* wurtzite GaN (P63mc), interstitial B: HSE06 (remark: this charge state isn't settled) nearest-neighbor B-N distance (charge state +3) 1.50 Å, nearest-neighbor B-N distance (charge state +1) 1.28 Å, nearest-neighbor B-N distance (charge state 0) 1.32 Å, nearest-neighbor B-N distance (charge state -1) 1.39 Å
* beta-Si₃N₄ (No. 176), boron at the silicon position (B_Si): HSE06 nearest-neighbor B-N distance (charge state 0) 1.59 Å, displacement of B from the lattice site in charge state 0 0.09 Å, nearest-neighbor B-N distance (charge state -1) 1.60 Å, displacement of B from the lattice site in charge state -1 0.02 Å